Calculations on trigonal HfNbS₄ in P3̄m1, trigonal (on the lattice of HfNbSe4) with LDA yield a density of states within about 0.4 eV of the Fermi level of 0.412 states/eV per atom.